First-principles data

Ta2Mo3 in P4/mmm, (110) surface, 9.0 Å film by r²SCAN+SOC => workfunction 4.6 eV
Ga₂AlInAs₂Sb₂ in C2/m, monoclinic by OFR2 (remark: doubtful: it includes the strain energy of another functional's geometry) => formation energy referenced to the P2/m phases of GaAlAsSb and GaInAsSb -2.573 meV atom⁻¹
Fe₅Al₂Si in Fmmm, orthorhombic, point defect Ga_{Al}, sublattice concentration 1/8 by PBEsol => density of electronic states g(E) within roughly 0.4 eV on either side of the Fermi level 0.775 states/eV per atom, total spin magnetic moment of the cell 0.008 μB, max. atomic spin moment m_s 2.122 μB
Sr₂MgPd₄Si₃ in P4̄m2, tetragonal, neutral point defect Siᵢ, 40 atoms per supercell by r2SCAN => density of electronic states g(E) within roughly 0.4 eV on either side of the Fermi level 0.432 states/eV per atom
Ni₅Al₃ in Cmmm, orthorhombic, point defect As_{Al} (next to 4 Al and 8 Ni), sublattice concentration 1/12 by HSE06 => density of electronic states g(E) within roughly 0.4 eV on either side of the Fermi level 0.350 states/eV per atom
Pd11In5 in P2/m, neutral Pd vacancy (site 6 of 7), 32-atom cell by optB88-vdW => density of electronic states g(E) within roughly 0.4 eV on either side of the Fermi level 0.361 states/eV per atom
Cs₄K₃RbCd₈Sb₄As₄ in P1, triclinic by HSE06 => calculated E_gap 0.6 eV
PtCu₃Al₃ in R3m, rhombohedral by r²SCAN+SOC => density of electronic states g(E) within roughly 0.4 eV on either side of the Fermi level 0.325 states/eV per atom
Ti₃Ga (111) surface in Pm3̄m, cubic, film thickness 13.7 Å by PBEsol => workfunction 4.4 eV
CsLa₂CuSe₄ in Cmcm, orthorhombic, neutral point defect Laᵢ, 32 atoms per supercell by r2SCAN (remark: doubtful: the moment doesn't fit the electron count, so bands are partly filled on this k-mesh) => calculated maximum gap around the Fermi energy 0.761 eV, calculated occupied-unoccupied gap 0.000 eV
BaTl2MoWO8 in R3m by r2SCAN (remark: doubtful: the cell and its end members may not have kept one structure) => formation energy referenced to the R3̄m phases of BaTl₂Mo₂O₈ and BaTl₂W₂O₈ 0.129 meV atom⁻¹
LiTiP2O7 in P21, neutral Ti vacancy, 44-atom cell by MS-PBEl => total spin magnetic moment of the cell 0.000 μB, max. atomic spin moment m_s 0.000 μB
NbMo2Al8 in C2/m by r2SCAN => shortest interatomic contact 2.580 Å
TiTaNiAu in P4mm, tetragonal, point defect Cu_{Ni}, sublattice concentration 1/8 by r2SCAN => density of electronic states g(E) within roughly 0.4 eV on either side of the Fermi level 0.491 states/eV per atom
ilmenite NiTiO₃, point defect Mn_{Ti}, dopant: Mn, 25% by PBEsol+DMFT (remark: not the ground state) => largest lasting magnetic moment of any d shell in the paramagnetic regime 2.948 μB, maximum instantaneous local moment of a d shell 3.135 μB
auricupride (AuCu₃), point defect Sb_{Au}, sublattice concentration 1/8 by PBEsol (remark: doubtful) => substitution energy E_sub 0.6 eV
Co₄GaSe₈ in I4̄m2, tetragonal, point defect S_{Se} (4-fold site), sublattice concentration 1/16 by HSE06 => substitution energy E_sub -0.2 eV
Ta₄Pt₅ in I4/mmm, tetragonal by LDA => density of electronic states g(E) within roughly 0.4 eV on either side of the Fermi level 0.888 states/eV per atom
Sr₂Bi₂O₂Se₃ in C2/m, monoclinic, point defect S_{Se} (10-fold site), sublattice concentration 1/9 by DSH => calculated maximum gap around the Fermi energy 1.911 eV, calculated occupied-unoccupied gap 1.911 eV
Co₄Pt₅Cu in Cm, monoclinic by PET-OMat-S (machine-learned potential) => volume per atom 14 Å³/atom
Au₂Ag₆Sb (010) surface in Immm, orthorhombic, film thickness 8.7 Å by HSE06 => density of electronic states g(E) within roughly 0.2 eV on either side of the Fermi level 0.242 states/eV per atom
ordered Zn₀.₇₅Cd₀.₂₅Se in Amm2, orthorhombic by B1WC (remark: doubtful: the k-mesh, or the interpolation on it, may be too coarse) => reflectance at 589 nm 21.06 %, n(589 nm) 2.696, optical constant k at λ = 589 nm 0.041
Ti₂Rh₃Cu (101̄0) surface in P3̄m1, trigonal, film thickness 11.1 Å by SOGGA => workfunction 4.1 eV
Ag2HgGeS2Te2 in Fmm2 by r2SCAN => density of electronic states g(E) within roughly 0.2 eV on either side of the Fermi level 0.044 states/eV per atom
RhCo (101) surface in I4₁/amd, tetragonal, film thickness 13.0 Å by r2SCAN => net magnetic moment μ 1.5 Bohr magnetons per atom
La2Pt3InSi4 in P-4m2 by r²SCAN+D3(BJ) => density of electronic states g(E) within roughly 0.4 eV on either side of the Fermi level 0.298 states/eV per atom
RbNaMg₂P₂ in P4mm, tetragonal, neutral point defect V_{Na}, relative to the pure elements, supercell of 24 atoms by r2SCAN => formation energy 1.8 eV
HfNbCrN₃ in C2/m, monoclinic by HSE06 (remark: not the ground state) => calculated E_gap 0.0 eV
Ga₈N₃As₄Sb in P3m1, trigonal, point defect Si_{As} (site 2 of 4), dopant: Si, 8.33% by r2SCAN => lattice parameter a 3.733 Å, lattice parameter c 24.97 Å, mean dopant–neighbour distance over the 4 closest atoms 2.310 Å, change in average atomic volume -0.459 %
Ta6CoC3S6 in C2/m, neutral S vacancy (site 2 of 2), 32-atom cell by PBEsol+DMFT => largest lasting magnetic moment of any d shell in the paramagnetic regime 1.696 μB, maximum instantaneous local moment of a d shell 1.866 μB
SrAu6Ge in R-3m, (11-20) surface, 10.3 Å film by PET-MAD-S 1.6 (machine-learned potential) => E_surf 0.8 J/m²
In₆AlAs₆Sb in R3m, rhombohedral, neutral point defect As_{In} (site 3 of 6), 42 atoms per supercell by HSE06 => calculated maximum gap around the Fermi energy 0.307 eV, calculated occupied-unoccupied gap 0.307 eV, total spin magnetic moment of the cell 0.000 μB, max. atomic spin moment m_s 0.000 μB